Computed values

At the revPBE level, FeB-type TiSi shows a density of states within about 0.2 eV of the Fermi energy of 0.309 states/eV per atom. At the GGA-PBE level, PbBi [P-6m2] shows a density of states within about 0.2 eV of the Fermi energy of 0.599 states/eV per atom and an average band velocity magnitude at EF of 10.73 10⁵ m/s. According to DFT-LDA, NiCuAl3 [P3m1] has a density of states within about 0.2 eV of the Fermi energy of 0.197 states/eV per atom. According to DFT-LDA, TaWCr2P4 [Amm2] has a density of states within about 0.2 eV of the Fermi energy of 0.444 states/eV per atom. According to GGA-PBEsol, ordered Ta0.5Nb0.5C [Imm2] (same cell size and shape as TaNbN2) has a density of states within about 0.2 eV of the Fermi energy of 0.746 states/eV per atom and an average band velocity magnitude at EF of 3.533 10⁵ m/s. According to GGA-PBE, HfTa4C5 [R-3m] has a density of states within about 0.2 eV of the Fermi energy of 0.274 states/eV per atom. At the r²SCAN level, HfMnGe [P-62m] (+1.5% [0001] uniaxial strain) shows a density of states within about 0.2 eV of the Fermi energy of 0.337 states/eV per atom, a spin polarisation near the Fermi level of 43.60 % and a highest spin magnetic moment among all atomic sites of 3.090 Bohr magnetons. According to GGA-PBE, BaCu [P63/mmc] has a density of states within about 0.2 eV of the Fermi energy of 0.653 states/eV per atom. At the GGA-PBE level, GaAlNSb [R3m] shows a density of states within about 0.2 eV of the Fermi energy of 0.317 states/eV per atom and an average band velocity magnitude at EF of 5.213 10⁵ m/s. At the GGA-PBEsol level, Ni4AgCuSn2 [Pm] ([001]–[010] shear strain: +1.5%) shows a density of states within about 0.2 eV of the Fermi energy of 0.603 states/eV per atom, a ΔE vs. the undeformed cell of 0.479 meV/atom and a shear stress τ of 0.740 GPa. At the GGA-PBE level, NaBiH6 [R-3] ((0001) biaxial strain, ε = +0.75%) (remark: doubtful) shows a density of states within about 0.2 eV of the Fermi energy of 0.061 states/eV per atom. According to r²SCAN, ZrSi2 [Cmcm] (-0.5% biaxial strain in the (001) plane) has a density of states within about 0.2 eV of the Fermi energy of 0.190 states/eV per atom. According to GGA-PBEsol, TiCr3Se6 [R3] (remark: doubtful: the average over energy may be far from the value at the Fermi level itself, and can even change the other way) has a density of states within about 0.2 eV of the Fermi energy of 0.438 states/eV per atom and a spin polarisation near the Fermi level of -70.26 %. At the GGA-PBEsol level, ordered Ba0.5Ca0.5O [R-3m] shows a density of states within about 0.2 eV of the Fermi energy of 0.360 states/eV per atom and an average band velocity magnitude at EF of 1.736 10⁵ m/s. According to GGA-PBE, NaKNbSe2 [P3m1] has a density of states within about 0.2 eV of the Fermi energy of 0.522 states/eV per atom. According to DFT-LDA, AuBiSe2 [P3m1] (on the lattice of AuBiS2) has a density of states within about 0.2 eV of the Fermi energy of 0.344 states/eV per atom. At the DFT-LDA level, Si2CGe [Cm] (+1.2% shear strain between [010] and [001]) shows a density of states within about 0.2 eV of the Fermi energy of 0.130 states/eV per atom. At the GGA-PBE level, CCr2 [P-3m1] shows a density of states within about 0.2 eV of the Fermi energy of 0.722 states/eV per atom and an average band velocity magnitude at EF of 3.796 10⁵ m/s. According to GGA-PBE, Al3N2As [P3m1] has a density of states within about 0.2 eV of the Fermi energy of 0.178 states/eV per atom, a VRH shear modulus G of 47.18 GPa, an E_Hill of 124.4 GPa, a C11 of 174.2 GPa, a C12 of 49.92 GPa and a C13 of 90.87 GPa. At the LAK level, ordered NiGe0.5Si0.5 [P21/m] (+2.4% [100] uniaxial strain) shows a density of states within about 0.2 eV of the Fermi energy of 0.287 states/eV per atom. At the r²SCAN level, NbH5 [I4/m] shows a density of states within about 0.2 eV of the Fermi energy of 0.289 states/eV per atom. According to LAK, CoCu [Pmm2] ((001) biaxial strain, ε = +1.5%) has a density of states within about 0.2 eV of the Fermi energy of 0.621 states/eV per atom, a spin polarisation near the Fermi level of -56.14 % and a highest spin magnetic moment among all atomic sites of 1.994 Bohr magnetons. According to RPBE, NiAuGe2 [Pmn21] has a density of states within about 0.2 eV of the Fermi energy of 0.484 states/eV per atom. According to SCAN, HfTa2Nb2N5 [I4mm] has a density of states within about 0.2 eV of the Fermi energy of 0.333 states/eV per atom. According to DFT-LDA, a 2D form of CuI2 has a density of states within about 0.2 eV of the Fermi energy of 1.134 states/eV per atom. According to GGA-PBEsol, WMoSiN [Pmm2] has a density of states within about 0.2 eV of the Fermi energy of 0.433 states/eV per atom and an average band velocity magnitude at EF of 3.721 10⁵ m/s. According to GGA-PBEsol, MnCoNi2 [F-43m] has a density of states within about 0.2 eV of the Fermi energy of 1.651 states/eV per atom, an average band velocity magnitude at EF of 1.397 10⁵ m/s, a spin polarisation near the Fermi level of -36.00 % and a highest spin magnetic moment among all atomic sites of 2.761 Bohr magnetons. At the r²SCAN level, ordered InP0.5Sb0.5 [R3m] (remark: doubtful) shows a density of states within about 0.2 eV of the Fermi energy of 0.024 states/eV per atom. According to GGA-PBE, Fe5Co4Pd [P4/mmm] (+2% biaxial (001) strain at constant perpendicular cell length) (remark: doubtful: the k-mesh, or the interpolation on it, may be too coarse) has a density of states within about 0.2 eV of the Fermi energy of 0.726 states/eV per atom and a spin polarisation near the Fermi level of -59.35 %. According to GGA-PBEsol, Cd2AsI [P3m1] has a density of states within about 0.2 eV of the Fermi energy of 0.152 states/eV per atom and an average band velocity magnitude at EF of 4.351 10⁵ m/s. At the GGA-PBEsol level, YbZrWO6 [P4mm] (remark: 4f levels left out) shows a density of states within about 0.2 eV of the Fermi energy of 0.684 states/eV per atom. At the MS2 level, a sheet of WMoReS6 (+2.4% uniaxial strain in its plane, at right angles to a shortest lattice vector) shows a density of states within about 0.2 eV of the Fermi energy of 0.398 states/eV per atom.